Calculations on interstitial N at the coincidence interface of C54 TiSi2(001) with N-terminated TiN(111) (1.38 nm² per solute atom, 7:19 coincidence of surface unit cells, 4.2° in-plane rotation, strain in TiN of -3.1% and -3.6%, a-axis shortest and c-axis longest) with r2SCAN meta-GGA (remark: not checked against measurements; an idealized interface, with no sites tried inside the TiN) yield an E_seg,min (bulk interstitial reference in TiSi2, negative = bound) of -1.80 eV. Calculations on interstitial B at the coincidence interface of C54 TiSi2(001) with two sheets of graphene (1 solute per 0.59 nm² of interface area, 1:4 surface unit-cell matching, 0.1° relative rotation, graphene strains -2.8% and -3.4%, a ≤ b ≤ c axis order) with r2SCAN+rVV10 (remark: not checked against measurements; an idealized interface, with no sites tried inside the graphene) yield an E_seg,min (bulk interstitial reference in TiSi2, negative = bound) of -0.22 eV.